{"compound": "single Ca atom on freestanding pristine monolayer 1T-HfSe₂", "system": "adsorption minimum, periodically repeated 48-atom sheet", "method": "r²SCAN+rVV10", "remark": "the spin state depends on the k-mesh", "energy of the highest occupied state referenced to the atom-side vacuum level [eV]": -3.98, "lowest unoccupied level relative to vacuum on the atom side [eV]": -3.90}